Relaxed structures from a DFT study of CO on Se's site in free-standing monolayer 1T-PtSe2

They can include metastable forms and reference structures, such as a clean host or a free molecule. Learned potentials proposed many of the starting structures, and made any amorphous part.

A slab (COPt25Se49, charge +2), relaxed in r2SCAN+rVV10:
76
Lattice="18.4222 0 0 -9.2111 15.9541 0 0 0 19" pbc="T T F"
Se 1.82 1.075 7.465
Se 5.521 1.06 7.473
Se 9.216 1.053 7.497
Se 12.901 1.053 7.525
Se 7.37 4.245 7.472
Se 11.088 4.239 7.501
Se 3.676 4.253 7.504
Se -1.83 7.446 7.525
Se 1.82 7.435 7.499
Se 5.52 7.441 7.47
Se 9.226 7.437 7.467
Se 12.927 7.424 7.502
Se -3.673 10.638 7.497
Se -0.003 10.639 7.514
Se 3.677 10.641 7.489
Se 7.37 10.646 7.47
Se 11.063 10.641 7.472
Se -5.526 13.835 7.473
Se -1.84 13.826 7.505
Se 1.839 13.829 7.514
Se 9.208 13.836 7.504
Se 5.525 13.852 7.499
Se 16.568 1.107 7.569
Se -0.044 4.243 7.568
Se 14.868 4.18 7.612
Pt 3.674 0.006 8.796
Pt 7.362 0.004 8.816
Pt 1.857 3.209 8.767
Pt 5.515 3.2 8.793
Pt 9.213 3.188 8.811
Pt 3.691 6.371 8.8
Pt 7.374 6.379 8.789
Pt 11.062 6.377 8.814
Pt -5.523 9.573 8.811
Pt -1.843 9.579 8.841
Pt 1.844 9.571 8.824
Pt 5.528 9.572 8.801
Pt 9.217 9.571 8.789
Pt -3.691 12.769 8.817
Pt -0.003 12.765 8.837
Pt 3.687 12.763 8.824
Pt 7.382 12.765 8.8
Pt 11.04 12.77 8.792
Pt 9.203 15.932 8.77
Pt 1.837 15.952 8.84
Pt 12.912 3.181 8.854
Pt -3.668 6.373 8.855
Pt 0 6.391 8.861
Pt 5.519 15.95 8.862
Pt -1.782 3.156 9.079
Se 3.638 2.129 10.124
Se 7.349 2.145 10.12
Se 11.046 2.141 10.148
Se 5.539 5.324 10.135
Se 9.209 5.325 10.126
Se -3.7 8.509 10.148
Se 3.699 8.49 10.123
Se 7.381 8.503 10.114
Se 11.046 8.509 10.126
Se -5.553 11.709 10.12
Se 1.853 11.694 10.15
Se 5.551 11.697 10.123
Se 9.213 11.688 10.135
Se -7.392 14.93 10.125
Se -3.704 14.903 10.135
Se 1.848 5.281 10.155
Se 12.891 5.321 10.168
Se 0.009 8.519 10.169
Se -1.857 11.709 10.157
Se -0.015 14.899 10.157
Se 3.679 14.879 10.169
Se 7.403 14.905 10.158
Se 14.667 2.084 10.262
Se -1.839 5.401 10.262
C -0.65 2.504 10.52
O -0.209 2.255 11.535

A slab (COPt25Se49), relaxed in r2SCAN+rVV10:
76
Lattice="18.4222 0 0 -9.2111 15.9541 0 0 0 19" pbc="T T F"
Se 16.494 1.015 7.948
Se 1.849 1.128 8.122
Se 5.518 1.064 8.123
Se 9.192 1.065 8.102
Se 12.853 1.065 8.052
Se 0.058 4.229 8.122
Se 3.669 4.247 8.148
Se 7.379 4.27 8.096
Se 11.053 4.271 8.105
Se 14.713 4.302 8.061
Se -1.831 7.426 8.148
Se 1.838 7.439 8.122
Se 5.544 7.449 8.096
Se 9.239 7.463 8.124
Se -0.008 10.626 8.128
Se 3.676 10.621 8.102
Se 7.383 10.63 8.105
Se -5.539 13.849 8.149
Se -1.856 13.826 8.128
Se 1.82 13.815 8.096
Se 5.506 13.792 8.052
Se 9.239 13.784 8.062
Se 12.928 7.455 8.161
Se -3.687 10.636 8.158
Se 11.077 10.661 8.162
Pt 5.485 15.931 9.349
Pt 7.359 0.004 9.444
Pt 18.34 0.097 9.369
Pt 16.622 3.073 9.368
Pt 5.544 3.205 9.431
Pt 9.217 3.196 9.425
Pt 12.906 3.186 9.398
Pt 3.704 6.392 9.43
Pt 7.388 6.394 9.43
Pt 1.84 9.564 9.444
Pt 5.533 9.577 9.426
Pt -0.01 12.759 9.442
Pt 3.673 12.753 9.411
Pt 7.369 12.777 9.399
Pt 1.827 15.951 9.41
Pt 3.666 0.026 9.459
Pt 1.932 3.244 9.474
Pt -3.661 6.358 9.47
Pt 0.012 6.355 9.457
Pt 11.071 6.386 9.453
Pt -5.518 9.579 9.49
Pt -1.84 9.562 9.465
Pt 9.222 9.588 9.454
Pt -7.379 12.798 9.471
Pt -3.694 12.772 9.465
C -0.322 1.942 10.258
Se 11.062 2.124 10.732
Se 14.741 2.088 10.681
Se -1.808 5.2 10.747
Se 5.527 11.711 10.733
Se 3.674 14.886 10.722
Se 7.335 14.915 10.681
Se -7.456 14.982 10.749
Se 3.727 2.142 10.803
Se 7.373 2.14 10.753
Se 1.875 5.35 10.802
Se 5.552 5.334 10.761
Se 9.219 5.32 10.758
Se 12.909 5.288 10.762
Se -3.665 8.491 10.809
Se 0.005 8.489 10.778
Se 3.697 8.508 10.753
Se 7.373 8.517 10.758
Se 11.055 8.511 10.793
Se -5.534 11.728 10.81
Se -1.845 11.699 10.78
Se 1.841 11.697 10.758
Se 9.19 11.728 10.763
Se -3.701 14.906 10.779
Se -0.004 14.893 10.758
O 0.473 2.401 11.052

A slab (COPt25Se49), relaxed in r2SCAN+rVV10:
76
Lattice="18.4222 0 0 -9.2111 15.9541 0 0 0 19" pbc="T T F"
Se 16.488 1.01 7.946
Se 1.844 1.124 8.122
Se 5.512 1.06 8.125
Se 9.185 1.061 8.104
Se 12.846 1.06 8.052
Se 0.053 4.226 8.122
Se 3.662 4.241 8.15
Se 7.372 4.265 8.1
Se 11.046 4.266 8.108
Se 14.706 4.298 8.063
Se 1.832 7.434 8.125
Se 5.538 7.443 8.1
Se 9.233 7.457 8.129
Se -0.016 10.62 8.131
Se 3.669 10.615 8.104
Se 7.376 10.624 8.108
Se -1.863 13.821 8.131
Se 1.813 13.81 8.097
Se 5.499 13.786 8.052
Se 9.233 13.776 8.063
Se -1.837 7.421 8.151
Se 12.921 7.45 8.166
Se -3.693 10.631 8.163
Se 11.071 10.655 8.166
Se -5.545 13.843 8.152
Pt 5.479 15.926 9.348
Pt 7.353 -0.001 9.447
Pt 18.334 0.092 9.366
Pt 16.616 3.068 9.366
Pt 5.537 3.2 9.433
Pt 9.21 3.19 9.429
Pt 12.9 3.181 9.4
Pt 3.698 6.386 9.433
Pt 7.381 6.388 9.434
Pt 1.833 9.559 9.447
Pt 5.526 9.571 9.429
Pt 3.666 12.748 9.411
Pt -0.017 12.753 9.445
Pt 7.362 12.772 9.4
Pt 1.82 15.946 9.411
Pt 3.66 0.021 9.46
Pt 1.925 3.238 9.476
Pt 0.006 6.349 9.46
Pt -3.667 6.352 9.474
Pt 11.064 6.38 9.458
Pt -5.524 9.573 9.495
Pt -1.847 9.556 9.469
Pt 9.216 9.582 9.458
Pt -7.386 12.793 9.474
Pt -3.7 12.767 9.469
C -0.328 1.937 10.258
Se 11.056 2.118 10.734
Se 14.736 2.082 10.68
Se -1.813 5.192 10.748
Se 5.52 11.706 10.734
Se 3.668 14.881 10.721
Se 7.329 14.911 10.68
Se -7.463 14.978 10.748
Se 3.719 2.136 10.805
Se 7.366 2.135 10.756
Se 1.868 5.344 10.805
Se 5.544 5.328 10.764
Se 9.213 5.314 10.762
Se 12.903 5.282 10.766
Se -3.671 8.485 10.813
Se -0.002 8.483 10.782
Se 3.69 8.502 10.756
Se 7.366 8.512 10.762
Se 11.048 8.506 10.798
Se -5.541 11.723 10.813
Se -1.851 11.694 10.784
Se 1.835 11.692 10.76
Se 9.184 11.724 10.766
Se -3.708 14.902 10.781
Se -0.011 14.888 10.76
O 0.466 2.396 11.054

A slab (COPt25Se49, net moment 2 μB), relaxed in r2SCAN+rVV10:
76
Lattice="18.4222 0 0 -9.2111 15.9541 0 0 0 19" pbc="T T F"
Se 3.84 4.345 7.619
Se 16.504 1.02 7.682
Se 1.793 1.082 7.748
Se 5.509 1.062 7.738
Se 12.865 1.058 7.742
Se -0.01 4.203 7.749
Se 7.407 4.27 7.738
Se 1.831 7.432 7.738
Se 5.559 7.471 7.738
Se 5.506 13.804 7.742
Se 9.198 1.067 7.754
Se 14.753 4.248 7.79
Se 11.068 4.267 7.776
Se -1.85 7.424 7.783
Se 12.923 7.445 7.821
Se 9.246 7.466 7.785
Se -3.695 10.631 7.801
Se -0.019 10.622 7.766
Se 3.68 10.624 7.754
Se 7.387 10.643 7.776
Se 11.066 10.66 7.821
Se -5.549 13.831 7.783
Se -1.865 13.818 7.766
Se 1.819 13.814 7.753
Se 9.213 13.844 7.789
Pt 1.879 3.212 8.986
Pt 5.537 3.209 9.034
Pt 3.705 6.383 9.034
Pt 3.656 0.026 9.07
Pt 7.349 0.003 9.073
Pt 18.345 0.1 9.1
Pt 16.627 3.075 9.101
Pt 9.217 3.192 9.085
Pt 12.905 3.179 9.086
Pt -3.66 6.342 9.129
Pt 0.007 6.345 9.07
Pt 7.386 6.392 9.075
Pt 11.069 6.382 9.122
Pt -5.521 9.576 9.143
Pt -1.846 9.555 9.106
Pt 1.835 9.554 9.073
Pt 5.53 9.578 9.085
Pt 9.219 9.587 9.122
Pt 3.665 12.749 9.076
Pt -7.391 12.805 9.129
Pt -3.701 12.77 9.106
Pt -0.018 12.753 9.086
Pt 7.363 12.778 9.086
Pt 1.82 15.945 9.076
Pt 5.484 15.93 9.059
C -0.424 1.881 10.254
Se 3.664 2.176 10.344
Se 1.874 5.277 10.344
Se 7.353 2.133 10.39
Se 11.057 2.115 10.406
Se 14.728 2.08 10.41
Se -1.788 5.227 10.42
Se 5.536 5.324 10.371
Se 9.211 5.315 10.417
Se 12.904 5.288 10.444
Se -3.67 8.482 10.448
Se 0.008 8.475 10.404
Se 3.681 8.493 10.39
Se 7.366 8.511 10.417
Se -5.543 11.726 10.448
Se -1.852 11.694 10.422
Se 1.829 11.683 10.402
Se 5.517 11.71 10.405
Se 9.189 11.723 10.444
Se -3.71 14.915 10.404
Se -0.022 14.888 10.402
Se 3.655 14.874 10.402
Se 7.322 14.906 10.41
Se -7.421 14.983 10.419
Se 11.052 8.509 10.457
O -0.167 2.029 11.381

A slab (COPt25Se49, charge +1, net moment 1 μB), relaxed in r2SCAN+rVV10:
76
Lattice="18.4222 0 0 -9.2111 15.9541 0 0 0 19" pbc="T T F"
Se 16.529 1.035 7.647
Se 1.828 1.084 7.707
Se 5.517 1.061 7.726
Se 9.203 1.063 7.733
Se 12.878 1.059 7.709
Se 0.01 4.232 7.708
Se 3.701 4.264 7.73
Se 7.379 4.263 7.725
Se 11.066 4.264 7.743
Se 1.835 7.439 7.726
Se 5.538 7.45 7.725
Se 3.68 10.63 7.733
Se 7.383 10.643 7.743
Se 1.829 13.819 7.738
Se 5.514 13.814 7.709
Se 14.772 4.253 7.755
Se -1.836 7.433 7.76
Se 12.926 7.446 7.784
Se 9.236 7.46 7.753
Se -3.684 10.637 7.776
Se -0.008 10.63 7.755
Se 11.069 10.662 7.784
Se -5.535 13.839 7.76
Se -1.852 13.824 7.755
Se 9.227 13.858 7.755
Pt 1.891 3.219 8.971
Pt 5.525 3.205 9.037
Pt 12.916 3.187 9.046
Pt 3.695 6.374 9.037
Pt 7.375 12.783 9.046
Pt 5.504 15.941 9.025
Pt 3.666 0.019 9.057
Pt 7.359 0.005 9.062
Pt -0.053 0.116 9.075
Pt -1.768 3.087 9.075
Pt 9.216 3.193 9.058
Pt -3.656 6.349 9.095
Pt 0.007 6.357 9.057
Pt 7.381 6.389 9.056
Pt 11.07 6.384 9.085
Pt -5.518 9.578 9.108
Pt -1.84 9.563 9.087
Pt 1.841 9.562 9.062
Pt 5.531 9.576 9.058
Pt 9.221 9.586 9.085
Pt -7.383 12.805 9.095
Pt -3.692 12.771 9.087
Pt -0.007 12.76 9.074
Pt 3.678 12.757 9.053
Pt 1.833 15.952 9.053
C -0.42 1.885 10.237
Se 3.651 2.149 10.371
Se 7.355 2.144 10.368
Se 11.065 2.132 10.368
Se 14.746 2.099 10.367
Se -1.791 5.238 10.403
Se 1.844 5.278 10.371
Se 5.538 5.325 10.382
Se 9.214 5.321 10.388
Se 12.908 5.296 10.406
Se -3.672 8.485 10.418
Se 0.009 8.481 10.392
Se 3.691 8.489 10.368
Se 7.373 8.51 10.388
Se 11.054 8.51 10.419
Se -5.541 11.723 10.418
Se -1.847 11.697 10.407
Se 1.844 11.689 10.387
Se 5.537 11.708 10.368
Se 9.198 11.722 10.406
Se -3.705 14.913 10.392
Se -0.008 14.898 10.387
Se 3.678 14.887 10.374
Se 7.349 14.912 10.367
Se -7.413 14.975 10.403
O -0.127 2.054 11.353

A slab (COPt25Se49, charge +1, net moment 1 μB), relaxed in r2SCAN+rVV10:
76
Lattice="18.4222 0 0 -9.2111 15.9541 0 0 0 19" pbc="T T F"
Se 9.211 1.06 7.542
Se -0.001 4.24 7.488
Se 7.368 4.244 7.532
Se 11.053 4.244 7.532
Se 3.709 4.269 7.507
Se 14.711 4.269 7.507
Se 5.531 7.449 7.518
Se 12.89 7.449 7.518
Se -1.845 7.452 7.499
Se 1.844 7.452 7.499
Se 9.211 7.451 7.527
Se -3.687 10.646 7.535
Se -0.001 10.645 7.533
Se 3.686 10.646 7.535
Se 7.376 10.661 7.548
Se 11.045 10.661 7.548
Se -1.846 13.828 7.55
Se 1.797 1.03 7.612
Se 16.624 1.031 7.613
Se 5.496 1.052 7.551
Se 12.925 1.052 7.552
Se -5.529 13.83 7.569
Se 1.846 13.828 7.55
Se 5.528 13.83 7.57
Se 9.211 13.933 7.645
Pt -1.834 3.206 8.795
Pt 1.833 3.207 8.794
Pt -0.001 6.38 8.811
Pt 3.683 6.374 8.827
Pt 7.367 6.379 8.848
Pt 11.054 6.379 8.849
Pt 14.738 6.374 8.827
Pt -1.842 9.57 8.846
Pt 1.841 9.57 8.846
Pt 7.363 0.003 8.867
Pt 11.058 0.003 8.868
Pt 5.504 3.197 8.85
Pt 9.211 3.187 8.866
Pt 12.917 3.197 8.851
Pt -5.527 9.571 8.855
Pt 5.526 9.571 8.855
Pt 9.211 9.572 8.865
Pt -7.368 12.766 8.901
Pt -3.682 12.761 8.878
Pt -0.001 12.764 8.868
Pt 3.681 12.761 8.879
Pt 7.367 12.766 8.902
Pt -5.532 15.948 8.906
Pt 5.531 15.948 8.907
Pt 0 0.03 9.099
Se -1.818 5.29 10.137
Se 1.817 5.29 10.137
Se 7.351 2.139 10.181
Se 11.07 2.14 10.181
Se 3.634 2.153 10.192
Se 14.787 2.153 10.193
Se 5.52 5.323 10.175
Se 9.21 5.323 10.178
Se 12.901 5.324 10.176
Se -3.682 8.489 10.16
Se -0.001 8.493 10.158
Se 3.681 8.489 10.16
Se 7.368 8.5 10.178
Se 11.054 8.5 10.178
Se -5.526 11.683 10.194
Se -1.839 11.687 10.189
Se 1.838 11.687 10.189
Se 5.525 11.683 10.195
Se 9.211 11.684 10.217
Se -3.676 14.891 10.208
Se -0.001 14.9 10.187
Se 3.675 14.891 10.209
Se -7.302 14.84 10.301
Se 7.301 14.84 10.302
C 0 1.396 10.486
O 0 1.889 11.512

A slab (COPt25Se49, charge +1, net moment 3 μB), relaxed in r2SCAN+rVV10:
76
Lattice="18.4222 0 0 -9.2111 15.9541 0 0 0 19" pbc="T T F"
Se 3.87 4.361 7.608
Se 16.493 1.013 7.715
Se 1.78 1.087 7.778
Se 5.494 1.075 7.776
Se 9.186 1.068 7.801
Se 12.857 1.052 7.785
Se -0.01 4.196 7.773
Se 14.751 4.243 7.831
Se 7.42 4.28 7.775
Se 11.066 4.261 7.824
Se -1.844 7.417 7.827
Se 1.84 7.413 7.777
Se 5.578 7.471 7.775
Se 9.261 7.472 7.821
Se -3.686 10.635 7.842
Se -0.01 10.612 7.813
Se 3.679 10.609 7.801
Se 7.382 10.64 7.824
Se -5.555 13.839 7.828
Se -1.87 13.828 7.811
Se 1.816 13.81 7.794
Se 5.497 13.796 7.785
Se 9.206 13.842 7.833
Se 12.93 7.447 7.859
Se 11.071 10.667 7.86
Pt 1.937 3.249 8.957
Pt 3.64 0.038 9.11
Pt 7.333 0.015 9.123
Pt 18.336 0.1 9.138
Pt 16.626 3.068 9.135
Pt 5.546 3.231 9.071
Pt 9.215 3.192 9.138
Pt 12.904 3.174 9.132
Pt 0.013 6.33 9.109
Pt 3.731 6.378 9.073
Pt 7.41 6.401 9.116
Pt 1.839 9.536 9.126
Pt -1.841 9.55 9.15
Pt 5.531 9.569 9.137
Pt 3.659 12.742 9.122
Pt -3.706 12.777 9.149
Pt -0.022 12.752 9.126
Pt 7.358 12.774 9.132
Pt 1.813 15.942 9.122
Pt 5.479 15.925 9.099
Pt -3.657 6.34 9.169
Pt 11.08 6.385 9.161
Pt -5.514 9.581 9.179
Pt 9.227 9.591 9.161
Pt -7.394 12.808 9.173
C -0.425 1.883 10.285
Se 7.352 2.143 10.444
Se 14.731 2.077 10.45
Se 3.674 2.2 10.38
Se 1.898 5.278 10.383
Se 5.567 5.34 10.423
Se 3.689 8.486 10.447
Se 1.823 11.677 10.446
Se -0.032 14.889 10.445
Se 3.653 14.872 10.447
Se 11.058 2.112 10.455
Se -1.785 5.219 10.459
Se 9.225 5.322 10.465
Se 12.911 5.289 10.486
Se -3.668 8.482 10.489
Se 0.008 8.46 10.453
Se 7.379 8.514 10.464
Se 11.062 8.514 10.494
Se -5.544 11.73 10.491
Se -1.857 11.694 10.463
Se 5.514 11.707 10.454
Se 9.191 11.724 10.487
Se -3.726 14.925 10.451
Se 7.321 14.906 10.45
Se -7.428 14.99 10.462
O -0.114 2.062 11.392

A slab (COPt25Se49, charge +2), relaxed in HSE06:
76
Lattice="18.4601 0 0 -9.23 15.9869 0 0 0 19" pbc="T T F"
Se 1.821 1.081 7.448
Se 5.536 1.062 7.445
Se 7.39 4.254 7.436
Se 5.53 7.458 7.441
Se 9.247 7.451 7.425
Se 7.383 10.666 7.441
Se 11.087 10.658 7.436
Se -5.535 13.859 7.445
Se 9.24 1.051 7.472
Se 12.932 1.052 7.516
Se 11.115 4.244 7.469
Se 3.685 4.265 7.483
Se 1.821 7.448 7.489
Se 12.959 7.437 7.469
Se -1.829 7.459 7.516
Se -3.674 10.657 7.472
Se 0 10.658 7.498
Se 3.684 10.663 7.47
Se -1.84 13.852 7.482
Se 1.846 13.855 7.498
Se 5.537 13.884 7.489
Se 9.225 13.86 7.483
Se 16.598 1.133 7.59
Se -0.066 4.244 7.59
Se 14.902 4.186 7.602
Pt 3.684 0.005 8.745
Pt 1.872 3.223 8.727
Pt 5.541 3.208 8.741
Pt 7.395 6.393 8.731
Pt 9.237 9.584 8.731
Pt 11.069 12.782 8.741
Pt 9.221 15.952 8.727
Pt 7.379 0.002 8.768
Pt 9.235 3.195 8.756
Pt 12.931 3.188 8.816
Pt -3.679 6.392 8.816
Pt -0.001 6.407 8.84
Pt 3.706 6.391 8.758
Pt 11.086 6.389 8.754
Pt -5.533 9.59 8.756
Pt -1.845 9.599 8.802
Pt 1.849 9.592 8.787
Pt 5.541 9.59 8.754
Pt -3.696 12.793 8.768
Pt -0.002 12.791 8.796
Pt 3.694 12.787 8.787
Pt 7.395 12.78 8.758
Pt 1.84 15.983 8.802
Pt 5.527 15.982 8.84
Pt -1.82 3.182 9.093
Se 3.659 2.138 10.042
Se 7.37 2.151 10.047
Se 9.23 5.337 10.046
Se 7.401 8.517 10.038
Se 11.069 8.523 10.046
Se -5.562 11.727 10.047
Se -7.406 14.947 10.042
Se 11.062 2.146 10.082
Se 1.865 5.292 10.093
Se 5.564 5.337 10.062
Se 12.909 5.336 10.099
Se -3.711 8.532 10.082
Se 0.01 8.544 10.115
Se 3.713 8.509 10.06
Se -1.861 11.735 10.092
Se 1.857 11.718 10.089
Se 5.564 11.715 10.06
Se 9.236 11.698 10.062
Se -3.711 14.932 10.063
Se -0.017 14.929 10.092
Se 3.682 14.904 10.115
Se 7.426 14.923 10.093
Se 14.671 2.087 10.225
Se -1.856 5.435 10.225
C -0.724 2.55 10.577
O -0.271 2.289 11.575

A slab (COPt25Se49, charge +1, net moment 1 μB), relaxed in HSE06:
76
Lattice="18.4601 0 0 -9.23 15.9869 0 0 0 19" pbc="T T F"
Se 5.5 1.055 7.528
Se 9.231 1.064 7.506
Se 12.96 1.055 7.529
Se 0 4.25 7.459
Se 3.719 4.277 7.47
Se 7.382 4.252 7.49
Se 11.079 4.252 7.491
Se 14.742 4.278 7.471
Se -1.85 7.473 7.453
Se 1.851 7.473 7.453
Se 5.546 7.469 7.468
Se 9.23 7.468 7.475
Se 12.915 7.469 7.468
Se -3.694 10.676 7.491
Se 0 10.673 7.49
Se 3.694 10.676 7.492
Se 7.392 10.69 7.503
Se 11.069 10.689 7.503
Se -5.542 13.867 7.545
Se -1.851 13.862 7.515
Se 1.852 13.862 7.516
Se 5.542 13.867 7.546
Se 1.779 1.023 7.629
Se 16.681 1.023 7.629
Se 9.23 13.974 7.626
Pt -1.843 3.225 8.747
Pt 1.843 3.225 8.747
Pt 0 6.4 8.745
Pt 7.38 0.006 8.813
Pt 11.081 0.006 8.814
Pt 5.521 3.208 8.797
Pt 9.231 3.197 8.804
Pt 12.94 3.208 8.798
Pt 3.697 6.398 8.759
Pt 7.385 6.397 8.778
Pt 11.076 6.397 8.778
Pt 14.764 6.398 8.76
Pt -5.538 9.594 8.785
Pt -1.846 9.595 8.779
Pt 1.846 9.595 8.779
Pt 5.539 9.594 8.786
Pt 9.23 9.594 8.794
Pt -7.38 12.789 8.85
Pt -3.688 12.79 8.822
Pt 0 12.794 8.808
Pt 3.689 12.79 8.823
Pt 7.381 12.789 8.85
Pt -5.543 15.982 8.873
Pt 5.543 15.981 8.874
Pt 9.23 15.982 9.108
Se -1.828 5.319 10.049
Se 1.829 5.319 10.048
Se 7.371 2.149 10.103
Se 11.09 2.149 10.103
Se 3.649 2.168 10.124
Se 14.812 2.168 10.125
Se 5.537 5.345 10.089
Se 9.23 5.34 10.089
Se 12.924 5.345 10.089
Se -3.691 8.514 10.069
Se 0 8.517 10.069
Se 3.692 8.513 10.07
Se 7.385 8.52 10.086
Se 11.076 8.52 10.085
Se -5.534 11.702 10.113
Se -1.841 11.712 10.106
Se 1.841 11.712 10.106
Se 5.534 11.702 10.114
Se 9.231 11.7 10.136
Se -3.675 14.92 10.138
Se 0 14.933 10.108
Se 3.676 14.92 10.139
Se -7.299 14.846 10.255
Se 7.3 14.846 10.256
C -0.001 1.305 10.55
O -0.003 1.831 11.547

A slab (COPt25Se49, charge +1, net moment 1 μB), relaxed in HSE06:
76
Lattice="18.4601 0 0 -9.23 15.9869 0 0 0 19" pbc="T T F"
Se 16.555 1.031 7.663
Se 1.823 1.088 7.729
Se 5.524 1.062 7.733
Se 9.217 1.061 7.735
Se 12.898 1.056 7.716
Se 0.007 4.232 7.73
Se 3.705 4.271 7.736
Se 7.392 4.27 7.721
Se 11.086 4.269 7.74
Se 1.835 7.451 7.734
Se 5.547 7.464 7.721
Se 9.253 7.474 7.745
Se 3.681 10.649 7.736
Se 7.394 10.663 7.74
Se 1.826 13.844 7.745
Se 5.517 13.839 7.716
Se 14.803 4.254 7.764
Se -1.841 7.444 7.77
Se 12.952 7.459 7.782
Se -0.012 10.649 7.763
Se -3.693 10.658 7.781
Se 11.09 10.684 7.782
Se -5.551 13.868 7.769
Se -1.86 13.85 7.762
Se 9.239 13.887 7.762
Pt 3.67 0.019 9.047
Pt 7.37 0.003 9.047
Pt 1.904 3.231 8.967
Pt 5.543 3.212 9.018
Pt 9.232 3.198 9.034
Pt 12.932 3.19 9.028
Pt 0.005 6.366 9.048
Pt 3.706 6.392 9.019
Pt 7.397 6.403 9.028
Pt 1.841 9.579 9.047
Pt 5.539 9.594 9.035
Pt 3.679 12.779 9.037
Pt 7.383 12.801 9.027
Pt 1.83 15.982 9.037
Pt 5.505 15.968 9.013
Pt 18.393 0.096 9.065
Pt 16.666 3.089 9.068
Pt -3.67 6.362 9.078
Pt 11.089 6.395 9.058
Pt -5.533 9.595 9.086
Pt -1.848 9.579 9.072
Pt 9.236 9.603 9.058
Pt -7.401 12.824 9.077
Pt -3.704 12.795 9.072
Pt -0.013 12.783 9.06
C -0.445 1.87 10.235
Se 7.37 2.149 10.327
Se 11.079 2.135 10.326
Se 14.761 2.098 10.333
Se 3.669 2.158 10.333
Se 1.857 5.295 10.334
Se 5.555 5.339 10.338
Se 9.231 5.332 10.34
Se 3.7 8.506 10.327
Se 7.387 8.526 10.34
Se 5.543 11.725 10.327
Se 3.675 14.912 10.339
Se 7.352 14.931 10.332
Se -1.806 5.248 10.368
Se 12.925 5.306 10.362
Se -3.687 8.501 10.378
Se 0.005 8.497 10.358
Se 11.071 8.524 10.371
Se -5.558 11.742 10.378
Se -1.856 11.718 10.37
Se 1.842 11.71 10.351
Se 9.212 11.738 10.362
Se -3.715 14.941 10.357
Se -0.014 14.926 10.35
Se -7.433 14.996 10.367
O -0.137 2.045 11.337

A slab (COPt25Se49), relaxed in HSE06:
76
Lattice="18.4601 0 0 -9.23 15.9869 0 0 0 19" pbc="T T F"
Se 16.528 1.016 7.961
Se 1.852 1.131 8.141
Se 5.528 1.066 8.142
Se 9.208 1.065 8.12
Se 12.876 1.065 8.067
Se 0.06 4.235 8.141
Se 7.391 4.276 8.116
Se 11.074 4.278 8.124
Se 14.74 4.306 8.08
Se 1.841 7.452 8.142
Se 5.553 7.46 8.116
Se 9.256 7.476 8.144
Se -0.01 10.645 8.148
Se 3.681 10.639 8.12
Se 7.396 10.649 8.125
Se 1.821 13.841 8.113
Se 5.514 13.816 8.068
Se 9.253 13.809 8.08
Se -1.862 13.853 8.149
Se 3.668 4.249 8.171
Se -1.835 7.439 8.168
Se 12.952 7.469 8.182
Se -3.696 10.656 8.18
Se 11.098 10.68 8.182
Se -5.552 13.875 8.169
Pt 5.495 15.962 9.34
Pt 7.372 0.002 9.442
Pt 18.376 0.092 9.355
Pt 16.651 3.079 9.355
Pt 5.553 3.209 9.429
Pt 9.233 3.2 9.422
Pt 12.929 3.189 9.393
Pt 3.71 6.402 9.429
Pt 7.401 6.404 9.427
Pt 1.842 9.581 9.442
Pt 5.542 9.594 9.422
Pt -0.012 12.782 9.44
Pt 3.678 12.777 9.405
Pt 7.38 12.799 9.394
Pt 1.828 15.981 9.405
Pt 3.672 0.024 9.455
Pt 1.928 3.245 9.484
Pt -3.671 6.367 9.467
Pt 0.011 6.365 9.455
Pt 11.091 6.396 9.451
Pt -5.531 9.596 9.49
Pt -1.846 9.579 9.464
Pt 9.239 9.604 9.451
Pt -7.397 12.821 9.467
Pt -3.704 12.796 9.465
C -0.327 1.943 10.236
Se 7.385 2.144 10.728
Se 11.081 2.124 10.707
Se 14.772 2.088 10.65
Se -1.815 5.207 10.719
Se 5.562 5.342 10.738
Se 9.236 5.328 10.733
Se 12.933 5.295 10.736
Se 3.703 8.521 10.728
Se 7.386 8.532 10.734
Se 1.843 11.719 10.733
Se 5.534 11.732 10.707
Se 9.206 11.751 10.737
Se -0.006 14.921 10.733
Se 3.681 14.915 10.692
Se 7.348 14.946 10.651
Se -7.474 15.009 10.719
Se 3.734 2.145 10.78
Se 1.878 5.359 10.779
Se -3.675 8.506 10.786
Se 0.003 8.503 10.755
Se 11.075 8.525 10.769
Se -5.546 11.748 10.786
Se -1.851 11.721 10.757
Se -3.71 14.936 10.755
O 0.455 2.394 11.039
